Calculated properties

Crystal & Space group & System & experiment & Theory & Remark & ΔEf [eV] \\
\hline
spinel Ga2ZnO4 & Fd-3m & neutral vacancy on the Zn sublattice (V_{Zn}), 28-atom cell, from the pure elements & - & LDA & doubtful: it includes the strain energy of another functional's geometry & 7.2 \\
rhombohedral Ge5Si & R3 & neutral vacancy on the Si sublattice (V_{Si}) (site 1 of 2), 24-atom cell, Ge-rich & - & GGA-PBE & doubtful & 2.2 \\
monoclinic ordered Ge0.9375Si0.0625 & Pm & neutral Si-on-Ge antisite defect (Si_{Ge}) (site 8 of 15), 32-atom cell, Si-rich & - & MACE-MPA-0 (machine-learned potential) & - & 0.1 \\
monoclinic MoSi3C4 & Cm & neutral vacancy on the Si sublattice (V_{Si}) (site 3 of 6), 32-atom cell, from the pure elements & - & LDA & doubtful: it includes the strain energy of another functional's geometry & 5.7 \\
trigonal CuAl2 & P-3m1 & neutral Cu interstitial (Cu_{i}), 27-atom cell, Cu-rich & - & PBE+D3(BJ) & doubtful: it includes the strain energy of another functional's geometry & 1.2 \\
PbSiO3 & Pm-3m & neutral O vacancy, 40-atom cell, from the pure elements & - & GGA-PBEsol & - & 5.1 \\
molybdenite (MoS2) & P63/mmc & neutral vacancy on the Mo sublattice (V_{Mo}), under +1.5% of biaxial strain in the (0001) plane, 24-atom cell, S-rich & - & SevenNet-0+D3(BJ) (machine-learned potential) & - & 2.7 \\
hexagonal ordered Ta0.5Nb0.5C & P-6m2 & neutral Ta-on-Nb antisite defect (Ta_{Nb}), 32-atom cell, from the pure elements & - & GGA-PBE & - & -0.1 \\
Mg3H4O5 & P-3m1 & neutral H vacancy (site 2 of 2), 48-atom cell, from the pure elements & - & SevenNet-l3i5 (machine-learned potential) & doubtful: it includes the strain energy of another functional's geometry & 2.6 \\
CuAl2-type CrSb2 & - & neutral vacancy on the Sb sublattice (V_{Sb}), 24-atom cell, Cr-rich & - & r²SCAN & doubtful: it includes the strain energy of another functional's geometry & 0.3 \\
orthorhombic ordered Sn2.25Si0.75O4 & C222 & neutral vacancy on the Sn sublattice (V_{Sn}) (site 2 of 3), 28-atom cell, from the pure elements & - & SevenNet-l3i5 (machine-learned potential) & - & 2.4 \\
trigonal SnSi5C6 & P3m1 & neutral vacancy on the Si sublattice (V_{Si}) (site 5 of 5), 36-atom cell, from the pure elements & - & GGA-PBE & - & 7.0 \\
ZrP & Fm-3m & neutral P vacancy, 32-atom cell, P-rich & - & r²SCAN & doubtful & 2.9 \\
trigonal W2Nb2Se5Te3 & P3m1 & neutral vacancy on the Te sublattice (V_{Te}) (site 3 of 3), 36-atom cell, from the pure elements & - & LDA & doubtful: it includes the strain energy of another functional's geometry & 3.2 \\
fcc Ti & - & neutral single vacancy (V_{Ti}), 27-atom cell, from the pure elements & Ti (P63/mmc): vacancy formation energy 1.27 eV & GFN1-xTB (tight binding) & - & 0.7 \\
tetragonal Ge2CO2 & I-4m2 & neutral vacancy on the C sublattice (V_{C}), 25-atom cell, from the pure elements & - & PBE+D3(BJ) & doubtful & 1.0 \\
naquite (FeSi) & - & neutral vacancy on the Fe sublattice (V_{Fe}), 32-atom cell, Si-rich & - & PET-OMat-S (machine-learned potential) & - & 0.4 \\
orthorhombic ordered Hf0.5Ti0.5Si2 & Amm2 & neutral Si-on-Ti antisite defect (Si_{Ti}), 30-atom cell, from the pure elements & - & PET-MAD-S 1.6 (machine-learned potential) & - & 4.6 \\
tetragonal NbTiCN & I-4m2 & neutral vacancy on the N sublattice (V_{N}) (next to 2 Nb and 4 Ti), 32-atom cell, from the pure elements & - & SCAN & doubtful: it includes the strain energy of another functional's geometry & 2.4 \\
hexagonal CuS & - & neutral vacancy on the Cu sublattice (V_{Cu}) (3-fold site), 36-atom cell, S-rich & - & LDA & doubtful: it includes the strain energy of another functional's geometry & 0.5 \\
Hf4TiN5 & I4/mmm & neutral N vacancy (next to 6 Hf), 50-atom cell, from the pure elements & - & SevenNet-l3i5 (machine-learned potential) & - & 3.1 \\
β-GaInO3 & - & neutral vacancy on the O sublattice (V_{O}) (site 1 of 3), 30-atom cell, from the pure elements & - & PBE+D3 & doubtful: it includes the strain energy of another functional's geometry & 3.8 \\
Ti2SiGe & Pmmm & neutral Si vacancy, 32-atom cell, from the pure elements & - & PET-OMat-S (machine-learned potential) & - & 1.8 \\
monoclinic AlScY2N4 & P2/m & neutral Al-on-Y antisite defect (Al_{Y}) (site 2 of 2), 32-atom cell, from the pure elements & - & revPBE & doubtful: it includes the strain energy of another functional's geometry & 1.2 \\
monoclinic Ga2InAs3 & Cm & neutral vacancy on the In sublattice (V_{In}), under +0.8% of biaxial strain in the (10-10) plane ({211} on the underlying cubic axes), 24-atom cell, from the pure elements & - & GGA-PBEsol & - & 2.7 \\
monoclinic ordered Cd0.75Hg0.25Te & Pm & neutral vacancy on the Hg sublattice (V_{Hg}), 32-atom cell, from the pure elements & - & PET-OMat-S+D3(BJ) (machine-learned potential) & - & 1.5 \\
Hf4CN2 & Cmme & neutral C-on-N antisite (site 2 of 2), 28-atom cell, from the pure elements & - & GGA-PBEsol & - & 2.0 \\
Cd3MgSe4 & R-3m & neutral Mg interstitial, 32-atom cell, from the pure elements & - & r²SCAN & - & 0.5 \\
Cu3Pt & Pm-3m & neutral Pt vacancy, 32-atom cell, Cu-rich & - & GGA-PBEsol & - & 1.5 \\
orthorhombic ordered Sn0.5Ge0.5O2 & Cmmm & neutral Ge-on-Sn antisite defect (Ge_{Sn}), 24-atom cell, from the pure elements & - & r²SCAN & - & 0.3 \\
hexagonal AuAgSr2P2 & P-6m2 & neutral vacancy on the Ag sublattice (V_{Ag}), 24-atom cell, from the pure elements & - & GGA-PBE & - & 0.5 \\
cubic PbAuY & F-43m & neutral Y-on-Pb antisite defect (Y_{Pb}), 24-atom cell, from the pure elements & - & r²SCAN & - & 1.4 \\